At the r2SCAN meta-GGA level, Zn₂Ru₅Se₁₀S₂ (Pca2₁) shows a mass per unit volume of 7.24 g cm⁻³, a signed distance to the hull of all other phases (positive above) of 38 meV per atom and a cohesion energy of 4.04 eV/atom.
According to r2SCAN meta-GGA, Hg₃F₇ (C2/m) has a mass per unit volume of 8.21 g cm⁻³, a signed distance to the hull of all other phases (positive above) of 41 meV per atom and a cohesion energy of 2.19 eV/atom.
According to r2SCAN+rVV10, RbTlPbO₂ (C2/m) has a volume of 22 Å3/atom.
At the r2SCAN meta-GGA level, MnTaO₄ (I4₁md) shows a largest atomic magnetic moment of 3.32 Bohr magnetons and a magnetisation μ0M of 0.70 T.
According to r2SCAN meta-GGA, BaRuSbF (P4/mmm) has a volume of 23 Å3/atom.
At the r2SCAN meta-GGA level, MgCo₆P₄ (I4/mmm) shows a shear modulus μ of 113.5 GPa and a Young's modulus E of 287 GPa.
At the r2SCAN+rVV10 level, MoO3 (P-1) shows a mass per unit volume of 4.65 g cm⁻³, a signed distance to the hull of all other phases (positive above) of 39 meV per atom and a cohesion energy of 5.69 eV/atom. When MoO3 (Pnma) is measured, the density is 4.7 g/cm³ (given as relative density). When MoO3 (orthorhombic, Pnma) is measured, the cohesive energy is 2136 kJ/mol (atomization energy at 0 K).
At the PBEsol+DMFT at 600 K with a fixed double counting, paramagnetic level, Sm₂VRh₃Si₄ (C222) (double counting: fixed, kelvin: 600) (remark: 4f levels left out; 4f moments left out) shows a band gap of the paramagnetic state from DMFT of 0.0 eV, a DMFT mass enhancement of 1.7, a Sommerfeld coefficient γ per formula unit from DMFT of 31.6 mJ/(mol K²), a long-time local moment from DMFT of 1.2 Bohr magnetons and an equal-time local moment from DMFT of 2.23 Bohr magnetons.
At the r2SCAN meta-GGA level, SrEuPI (C2/m) shows a volume of 33 Å3/atom.
According to DFT (PBE), KFe₂N₂ (I4/mmm) has a magnetic moment per atom of 0.0 μB/atom.
According to r2SCAN meta-GGA, Ru2SiS4 (Fd-3m) has a K0 of 120 GPa.
At the r2SCAN meta-GGA level, Li₃AlP₂ (Ibam) shows a volume of 16 Å3/atom.